{"compound": "m-zirconium(IV) oxide", "system": "Ca–vacancy defect pair (Ca_Zr–Va_O), charge +1, spin 1/2, on the O site with 3 Zr at a mean 2.09 Å, about C1 symmetry, nucleus: Zr with 7 O at 2.05 to 2.25 Å, 2.25 Å from the atom with the most spin", "method": "DFT-HSE06", "remark": "this charge is never the stable one; the isotropic part lacks core polarization", "anisotropic component (A∥ − A_iso)/2 of the ⁹¹Zr hyperfine tensor [MHz]": 0.45}
{"compound": "HfZrO4", "space_group": "Pc", "system": "F on O's site next to Ti on Hf's site, polar orthorhombic phase, Hf and Zr in alternate (001) planes, charge -1, spin 1, on the O site with 2 Hf and 1 Zr at a mean 2.11 Å, about C1 symmetry, nucleus: Zr with 7 O at 2.05 to 2.26 Å, 3.89 Å from the atom with the most spin", "method": "DD-PBE0 on HSE06 geometries", "remark": "hardly checked against measurements for such a metal; the isotropic part lacks core polarization", "anisotropic component (A∥ − A_iso)/2 of the ⁹¹Zr hyperfine tensor [MHz]": -0.25}